Simulation summary

MgCd2Te3 in P3m1 was studied in PBEsol, where its frequency of the lowest Γ-point optical mode (negative values denote imaginary frequencies) equals 26.07 1/cm. A 2D sheet of BN (+3% in-plane biaxial strain) was studied in PET-MAD-S 1.6 (machine-learned potential), where its frequency of the lowest Γ-point optical mode (negative values denote imaginary frequencies) equals 718.4 1/cm. SrPbTi2O6 in P4/mmm ((001) in-plane biaxial strain of +2.25%, no out-of-plane cell relaxation) was studied in PET-MAD-S 1.6 (machine-learned potential), where its frequency of the lowest Γ-point optical mode (negative values denote imaginary frequencies) equals -232.0 1/cm. Within PBEsol, vacancy-ordered double perovskite Cs2PtBr6 is found to have a frequency of the lowest Γ-point optical mode (negative values denote imaginary frequencies) of 40.97 1/cm and a birefringence Δn (n_e − n_o) of 0.000. BiCuSeO in P4/nmm (-1% biaxial strain parallel to (110)) was studied in PET-OMat-S (machine-learned potential), where its frequency of the lowest Γ-point optical mode (negative values denote imaginary frequencies) equals 45.32 1/cm. α-PtO2 in P-3m1 was studied in PET-MAD-S 1.6+D3(BJ) (machine-learned potential), where its frequency of the lowest Γ-point optical mode (negative values denote imaginary frequencies) equals 497.3 1/cm. Within PBE, TaO2F in P4/mmm is found to have a frequency of the lowest Γ-point optical mode (negative values denote imaginary frequencies) of -143.7 1/cm. Within PET-OMAD-S (machine-learned potential), Sn2TiGeS4Se4 in C2 is found to have a frequency of the lowest Γ-point optical mode (negative values denote imaginary frequencies) of 41.53 1/cm. CsBa2PCl2 in P-6m2 was studied in PBE, where its frequency of the lowest Γ-point optical mode (negative values denote imaginary frequencies) equals 28.54 1/cm. NiAg in P4/mmm was studied in SevenNet-0 (machine-learned potential), where its frequency of the lowest Γ-point optical mode (negative values denote imaginary frequencies) equals 132.7 1/cm. Within PBEsol, Ga2PAs in R3m (constrained to the In2PAs lattice) is found to have a frequency of the lowest Γ-point optical mode (negative values denote imaginary frequencies) of 54.18 1/cm. Within PET-OMat-S (machine-learned potential), Ta2Nb2WGe5 in R-3m is found to have a frequency of the lowest Γ-point optical mode (negative values denote imaginary frequencies) of 45.87 1/cm. ZrN in P63/mmc was studied in PBEsol, where its frequency of the lowest Γ-point optical mode (negative values denote imaginary frequencies) equals 187.2 1/cm. Within SevenNet-0 (machine-learned potential), CoBi2SnO6 in R3 is found to have a frequency of the lowest Γ-point optical mode (negative values denote imaginary frequencies) of 74.50 1/cm. GeSiO4 in Cmmm (-1.5% biaxial strain parallel to (001)) was studied in PBEsol, where its frequency of the lowest Γ-point optical mode (negative values denote imaginary frequencies) equals 176.9 1/cm and its ⟨ε_∞⟩ equals 3.852. Within MACE-MPA-0 (machine-learned potential), SrCuSb in P63/mmc is found to have a frequency of the lowest Γ-point optical mode (negative values denote imaginary frequencies) of 65.20 1/cm. Within SevenNet-l3i5 (machine-learned potential), SnGeSiO6 in P2 is found to have a frequency of the lowest Γ-point optical mode (negative values denote imaginary frequencies) of -96.93 1/cm. Within PBEsol, HfN in P63/mmc is found to have a frequency of the lowest Γ-point optical mode (negative values denote imaginary frequencies) of 133.0 1/cm. Al2PAs in R3m was studied in PET-MAD-S 1.6 (machine-learned potential), where its frequency of the lowest Γ-point optical mode (negative values denote imaginary frequencies) equals 89.86 1/cm. 4H-Ge ((10-10) in-plane biaxial strain of +3%, no out-of-plane cell relaxation) was studied in PET-MAD-S 1.6 (machine-learned potential), where its frequency of the lowest Γ-point optical mode (negative values denote imaginary frequencies) equals 49.24 1/cm. Within PBEsol, spinel Na2MoO4 (+1% biaxial strain parallel to (001)) is found to have a frequency of the lowest Γ-point optical mode (negative values denote imaginary frequencies) of 108.1 1/cm, a ⟨ε_∞⟩ of 2.922, a mean long-wavelength refractive index of 1.710 and a birefringence Δn (n_e − n_o) of -0.006. Experimentally, unstrained Na2MoO4 (Fd-3m) has a refractive index of 1.714. K2CuAs in Cmcm ((001) in-plane biaxial strain of -2.25%, no out-of-plane cell relaxation) was studied in PET-OMAD-S (machine-learned potential), where its frequency of the lowest Γ-point optical mode (negative values denote imaginary frequencies) equals 53.78 1/cm. Ge2SSe in R-3m was studied in LDA, where its frequency of the lowest Γ-point optical mode (negative values denote imaginary frequencies) equals -99.96 1/cm. Within CHGNet 0.3.0 (machine-learned potential), SnSi3Ge4 in Amm2 (-2% biaxial strain parallel to (001)) is found to have a frequency of the lowest Γ-point optical mode (negative values denote imaginary frequencies) of 30.23 1/cm.